DFT results

| Crystal | System | Functional | Remark | co-adsorption energy of both molecules before reaction, negative if bound [eV] | Reaction energy ΔE, separated reactants → adsorbed products (before desorption) [eV] |
|---|---|---|---|---|---|
| OH-terminated α-cristobalite SiO2(101), 4.9 single SiOH/nm² | reaction O-H* + SiMe3Cl + NH3 → O-SiMe3* + NH3·HCl (first ligand exchange), 1.63 nm² supercell | RPBE//r2SCAN+rVV10 | not checked against measurements | -0.14 | -0.29 |